formula & system & method & remark & Li 1s binding energy minus that of lithium substituting for gallium in charge state -2 [eV] \\
\hline
ZB GaAs & (Liᵢ + Be_Ga) complex, charge 0, atom: Li with 1 Be at 2.41 Å, 3 Ga at 2.60 Å and 6 As at 2.68 to 2.89 Å, part of the defect & PBEsol ΔSCF on r2SCAN geometries & such values missed their lab check, which had only other elements; one k-point can split like atoms by about 0.3 eV; less sure, as charge may have moved towards the hole & 2.69 \\